{"formula": "Sc₂B₂AlN₅", "sg": "R3m", "xc": "MACE-MPA-0 (machine-learned potential)", "formation energy [eV per atom]": -0.53}
{"formula": "Ga₂O₃ (gallium(III) oxide)", "sg": "R-3", "case": "at 9 GPa", "xc": "B1WC", "computed smallest direct gap [eV]": 4.945, "lab value": "Ga2O3 (β, C2/m) at ambient pressure: smallest direct gap = 4.9 eV (ARPES)"}
{"formula": "Sn₄Si₃C", "sg": "P3m1", "xc": "PET-OMAD-S (machine-learned potential)", "lowest optical phonon at the zone centre (negative if imaginary) [cm⁻¹]": 34.41}
{"formula": "ordered Ge₀.₇Si₀.₃", "sg": "Imm2", "xc": "DFT-r2SCAN", "hole mass (harmonic mean over directions) [m_e]": 0.125}
{"formula": "Mn₃Fe₂NiAl₆", "sg": "Cmmm", "xc": "DFT-PBEsol", "computed band gap [eV]": 0.00}
{"formula": "Sn₂OFI", "sg": "Cmme", "xc": "DFT-r2SCAN", "mean electronic relative permittivity": 6.362, "long-wavelength refractive index (mean over directions)": 2.522}
{"formula": "Cd4SnS5", "sg": "I4/mmm", "xc": "DFT-HSE06", "volume [Å³ per atom]": 21.1}
{"formula": "Ru₃Si₂", "sg": "P-3m1", "xc": "PET-OMAD-S (machine-learned potential)", "shear modulus (Hill average) [GPa]": 68.30, "Young's modulus (Hill average) [GPa]": 185.5, "elastic constant C11 [GPa]": 337.0, "elastic constant C12 [GPa]": 186.1, "elastic constant C13 [GPa]": 153.2, "elastic constant C33 [GPa]": 311.4}
{"formula": "Mo3W2Al", "sg": "P4/mmm", "xc": "DFT-r2SCAN", "resistivity at 300 K [μΩ cm]": 63.6}
{"formula": "Rb₂TaSBr₅", "sg": "I4mm", "xc": "DFT-HSE06", "computed smallest direct gap [eV]": 2.881}
{"formula": "Cd₆ZnSe₇", "sg": "R3m", "xc": "DFT-PBEsol", "mean electron effective mass [electron masses]": 0.05}
{"formula": "CdB₂GeO₆", "sg": "R-3", "xc": "DFT-r2SCAN", "volume [Å³ per atom]": 9.7}
{"formula": "TiAu₂Cd", "sg": "Fm-3m", "xc": "PET-OMat-S (machine-learned potential)", "remark": "without LO-TO splitting", "highest zone-center phonon frequency [cm⁻¹]": 152}
{"formula": "BaCa3Zn4Ge4", "sg": "C2/m", "xc": "DFT-r2SCAN", "lattice constant a [Å]": 18.88, "lattice constant b [Å]": 4.305, "lattice constant c [Å]": 7.449, "density [g/cm³]": 4.830, "mean distance to the nearest neighbour [Å]": 2.730, "β of the conventional cell [°]": 113.1}
{"formula": "Bi₃InS₆", "sg": "R3m", "case": "+4.5% biaxial strain in the (0001) plane", "xc": "r2SCAN+D3(BJ)", "remark": "without LO-TO splitting", "highest zone-center phonon frequency [cm⁻¹]": 248}
{"formula": "MgPt₂Zn₂Ga₂", "sg": "R-3m", "xc": "DFT-PBEsol", "lowest optical phonon at the zone centre (negative if imaginary) [cm⁻¹]": 54.34, "resistivity from phonons at 300 K (in the basal plane) [μΩ cm]": 6.303, "resistivity from phonons at 300 K (along c) [μΩ cm]": 33.09, "electron-phonon coupling constant λ": 0.345, "electrons' mean free path at 300 K [nm]": 14.70}
{"formula": "PtNi₂Co₃", "sg": "P4/mmm", "xc": "PET-OMat-S (machine-learned potential)", "formation energy [eV per atom]": 0.01}
{"formula": "BeCdSSe", "sg": "Pmm2", "xc": "GLLB-SC", "hole mass (harmonic mean over directions) [m_e]": 0.430}
{"formula": "ordered Mg₀.₅Cd₀.₂₅Zn₀.₂₅Se", "sg": "P-4m2", "xc": "TM", "volume [Å³ per atom]": 25.7}
{"formula": "WTaMo₄", "sg": "Cmmm", "xc": "PET-MAD-S 1.6 (machine-learned potential)", "remark": "without LO-TO splitting", "highest zone-center phonon frequency [cm⁻¹]": 232}
{"formula": "AgZrRuRh", "sg": "F-43m", "case": "on the lattice of MgZrRuRh", "xc": "HSEsol", "density of states within about 0.2 eV of the Fermi level [states/eV per atom]": 0.824, "mean Fermi velocity [10⁵ m/s]": 3.689}
{"formula": "La4Y2O9", "sg": "P-3m1", "xc": "MACE-MPA-0 (machine-learned potential)", "volume [Å³ per atom]": 15.6}
{"formula": "Ge5SSeTe3", "sg": "Cm", "case": "-1% biaxial strain in the (001) plane", "xc": "DFT-PBEsol", "computed band gap [eV]": 0.30}
{"formula": "ordered Ba₀.₂₅Sr₀.₇₅S", "sg": "P4/mmm", "xc": "RS-DDH", "computed smallest direct gap [eV]": 3.734}
{"formula": "ordered SbSeBr₀.₂₅Cl₀.₇₅", "sg": "P3m1", "case": "-2.4% uniaxial strain along [1-100]", "xc": "GW (G₀W₀@r2SCAN)", "computed band gap [eV]": 1.63}
{"formula": "Ba₂CoAgC", "sg": "P4/mmm", "xc": "MACE-MPA-0 (machine-learned potential)", "formation energy [eV per atom]": 0.05}
{"formula": "Zn₄Si", "sg": "I4/m", "xc": "DFT-HSE06", "computed band gap [eV]": 0.00}
{"formula": "Pb4S3O5", "sg": "P1", "xc": "GAM", "remark": "doubtful: it includes the strain energy of another functional's geometry", "energy of mixing from PbO2 and PbS2 in the Pbcn structure [meV/atom]": 271.1}
{"formula": "ordered Mg₀.₂₅Zn₀.₇₅Se₀.₅Te₀.₅", "sg": "P3m1", "xc": "DFT-PBEsol", "elastic constant C13 [GPa]": 31.25, "elastic constant C33 [GPa]": 101.2, "elastic constant C44 [GPa]": 13.76, "Poisson's ratio (Hill average)": 0.331, "longitudinal speed of sound in a polycrystal [km/s]": 3.897, "transverse speed of sound in a polycrystal [km/s]": 1.957}
{"formula": "Bi₂Ti₄O₁₁ (bismuth tetratitanate)", "sg": "C2/m", "xc": "PET-OMAD-S (machine-learned potential)", "remark": "without LO-TO splitting", "highest zone-center phonon frequency [cm⁻¹]": 862}
{"formula": "ZrPtPdAu", "sg": "Pmmm", "xc": "DFT-r2SCAN", "formation energy [eV per atom]": -0.66}
{"formula": "Cu₂AuIn₂", "sg": "P3m1", "case": "on the lattice of Ni2AuIn2", "xc": "SG4", "density of states within about 0.2 eV of the Fermi level [states/eV per atom]": 0.245}